[BEEF-vdW] tetragonal Ga8Mg2Pd in P4/mmm, neutral Ga vacancy (site 3 of 3), 33-atom supercell, elemental reference states (remark: doubtful: it includes the strain energy of another functional's geometry): defect formation energy = 0.34 eV
[r2SCAN+D3(BJ)] triclinic CdSe2Sn in P-1, neutral Cd vacancy (site 1 of 2), 24-atom supercell, elemental reference states: defect formation energy = 1.05 eV
[DFT-PBEsol] rhombohedral CdIn2O6Sn in R3, neutral antisite Cd on the In sublattice (site 2 of 2), 30-atom supercell, elemental reference states: defect formation energy = 2.90 eV
[hybrid DFT (HSE06)] BaIrPtGa2 in P4/nmm, neutral Ga vacancy (5-fold site), 30-atom cell, from the pure elements (remark: doubtful: it includes the strain energy of another functional's geometry): defect formation energy = 3.03 eV
[AM05] La2TiIr4Ge3 in P-4m2, neutral Ir vacancy (site 2 of 3), 30-atom cell, from the pure elements (remark: doubtful: it includes the strain energy of another functional's geometry): defect formation energy = 1.84 eV
[DFT (r2SCAN)] monoclinic Ca5MgS6 in C2/m, neutral O interstitial defect, 36-atom supercell, elemental reference states: defect formation energy = -0.81 eV
[DFT (r2SCAN)] rhombohedral CuSiSr2 in R3m, neutral Si vacancy, 28-atom supercell, elemental reference states: defect formation energy = 1.96 eV
[DFT (r2SCAN)] tetragonal La2P4Pt3Ru in P-4m2, neutral P interstitial, 30-atom supercell, elemental reference states: defect formation energy = 1.68 eV
[DFT-PBEsol] InGa4As5 in Cm, neutral As vacancy (site 3 of 5), 30-atom cell, from the pure elements (remark: doubtful): defect formation energy = 2.94 eV
[DFT (LDA)] Ir2AuZn4 in Cmmm, neutral Au vacancy, 28-atom cell, from the pure elements (remark: doubtful: it includes the strain energy of another functional's geometry): defect formation energy = 1.81 eV
[hybrid DFT (HSE06)] monoclinic ordered InP0.4Sb0.6 in Cm, neutral antisite Sb on the In sublattice (site 3 of 5), 40-atom supercell, elemental reference states (remark: doubtful: it includes the strain energy of another functional's geometry): defect formation energy = 1.69 eV
[DFT-PBEsol] monoclinic Cs2F4O2Os in C2/m, neutral F interstitial, 36-atom supercell, elemental reference states: defect formation energy = -0.78 eV
[SG4] Sn3Ge2Se10 in P-1, neutral Se vacancy (site 4 of 5), 30-atom cell, from the pure elements (remark: doubtful: it includes the strain energy of another functional's geometry): defect formation energy = 0.95 eV
[hybrid DFT (HSE06)] rhombohedral Al4CuNi2 in R3m, neutral Ni vacancy (next to 6 Al and 6 Ni), 28-atom supercell, elemental reference states (remark: doubtful: it includes the strain energy of another functional's geometry): defect formation energy = 1.72 eV
[SOGGA] trigonal Au3CuNi2Sn6 in P-3m1, neutral antisite Au on the Sn sublattice (site 3 of 3), 36-atom supercell, elemental reference states (remark: doubtful: it includes the strain energy of another functional's geometry): defect formation energy = 1.14 eV
[MACE-MPA-0 (machine-learned potential)] rhombohedral MoNb3S7Se in R3m, neutral Nb vacancy (site 3 of 3), 36-atom supercell, elemental reference states (remark: doubtful: it includes the strain energy of another functional's geometry): defect formation energy = 5.55 eV
[hybrid DFT (HSE06)] TiW2Mo4Al in R-3m, neutral Al-on-Ti antisite, 32-atom cell, from the pure elements (remark: doubtful: it includes the strain energy of another functional's geometry): defect formation energy = 0.74 eV
[DFT-PBEsol] Ta3TiC2Sn2 in P3m1, neutral C vacancy (next to 6 Ta), 32-atom cell, from the pure elements: defect formation energy = 2.03 eV
[PET-OMat-S (machine-learned potential)] Mg2GaGe in P21/m, neutral Ga interstitial, 32-atom cell, from the pure elements: defect formation energy = 0.94 eV
[hybrid DFT (HSE06)] tetragonal AsCaLi in P4/nmm, neutral antisite Ca on the Li sublattice, 24-atom supercell, elemental reference states (remark: doubtful: it includes the strain energy of another functional's geometry): defect formation energy = 2.15 eV
[PET-OMat-S (machine-learned potential)] hexagonal AuInSn in P63mc, neutral Sn vacancy, 24-atom supercell, elemental reference states: defect formation energy = 0.64 eV
[TM] rhombohedral Al2Ba2CaPt7 in R-3m, neutral Al vacancy, 48-atom supercell, elemental reference states (remark: doubtful: it includes the strain energy of another functional's geometry): defect formation energy = 2.89 eV
[DFT-PBEsol] tetragonal Ba2O9Ti5 in P4/mmm, neutral H interstitial defect, 32-atom supercell, elemental reference states: defect formation energy = -0.93 eV
[SOGGA] Gd2Si2O7 in P21/c, neutral O vacancy (site 4 of 4), 44-atom cell, from the pure elements (remark: doubtful: it includes the strain energy of another functional's geometry): defect formation energy = 5.88 eV